Computed values

| Formula | Space group | Functional | Debye characteristic temperature from elastic data [K] |
|---|---|---|---|
| monoclinic CaPbSn2Te3S | C2/m, No. 12 | MACE-MPA-0 (machine-learned potential) | 200.7 |
| trigonal YScSe2 | P-3m1, No. 164 | PBEsol | 352.0 |
| orthorhombic InPd4Sb3 | Imm2, No. 44 | PBEsol | 227.0 |
| Mo3Co5 | Cmmm | HSE06 | 532.1 |